Simulation summary

formula; symmetry; system; functional; remark; result
Mg2ZnO3; P-6m2; +1% biaxial strain in the (0001) plane; r²SCAN; -; "energy relative to the unstrained cell 1.661 meV/atom; mean in-plane stress, positive in tension 2.441 GPa"
HfO2; Pca21; -1% (100) biaxial strain; r²SCAN; -; "energy relative to the unstrained cell 3.172 meV/atom; mean in-plane stress, positive in tension -4.568 GPa"
ordered Ge0.25Si0.75; P2/m; -0.5% (010) biaxial strain; Tersoff (force field); -; "energy relative to the unstrained cell 0.614 meV/atom; mean in-plane stress, positive in tension -0.960 GPa"
TeSe2; R-3m; +0.5% uniaxial strain along [1-100]; rev-vdW-DF2; -; "energy relative to the unstrained cell 0.118 meV/atom; uniaxial stress, positive in tension 0.303 GPa"
BiSbAlS4Br; Cm; -0.8% (001) biaxial strain; DFT-LDA; -; "energy relative to the unstrained cell 0.924 meV/atom; mean in-plane stress, positive in tension -0.787 GPa"
Be2SnGeAs4; I-4; +2% biaxial strain in the (001) plane; WC; -; "energy relative to the unstrained cell 6.165 meV/atom; mean in-plane stress, positive in tension 2.356 GPa"
Y2BiO2; I4/mmm; under uniaxial strain of +4.5% in the [100] direction, other dimensions fixed; HISS; doubtful; energy relative to the unstrained cell 16.92 meV/atom
ordered CdS0.25Se0.25Te0.5; R3m; -1% (0001) biaxial strain; PET-MAD-S 1.6 (machine-learned potential); -; "energy relative to the unstrained cell 1.496 meV/atom; mean in-plane stress, positive in tension -0.774 GPa"
Ta4Nb4MnFe; Cmmm; under uniaxial strain of +2.4% in the [010] direction, other dimensions fixed; MACE-MPA-0 (machine-learned potential); -; "energy relative to the unstrained cell 9.550 meV/atom; uniaxial stress, positive in tension 7.667 GPa"
chalcopyrite LiInTe2; I-42d; +2.4% equibiaxial strain in (110), other strain components zero; r²SCAN; -; "energy relative to the unstrained cell 7.191 meV/atom; mean in-plane stress, positive in tension 1.363 GPa"
TiSi2C3; P3m1; +1% (10-10) biaxial strain; rSCAN; -; "energy relative to the unstrained cell 3.157 meV/atom; mean in-plane stress, positive in tension 4.548 GPa"
BiCuSeO; P4/nmm; +0.75% biaxial strain in the (001) plane; GGA-PBEsol; -; "energy relative to the unstrained cell 0.820 meV/atom; mean in-plane stress, positive in tension 1.027 GPa"
zinc-blende CdTe; -; under +4.5% shear between [001] and [110]; r²SCAN; -; "energy relative to the unstrained cell 4.424 meV/atom; shear stress 0.893 GPa"
MgSO4; I-4; under uniaxial strain of +1% in the [001] direction; OFR2; -; "energy relative to the unstrained cell 0.062 meV/atom; uniaxial stress, positive in tension 0.100 GPa"
Na3Ag3Sb2; R-3m; under uniaxial strain of -1% in the [0001] direction; DFT-LDA; -; "energy relative to the unstrained cell 0.380 meV/atom; uniaxial stress, positive in tension -0.500 GPa"
HfSn2O6; P-31m; under uniaxial strain of +2.4% in the [0001] direction, other dimensions fixed; GGA-PBEsol; -; "energy relative to the unstrained cell 4.951 meV/atom; uniaxial stress, positive in tension 5.409 GPa"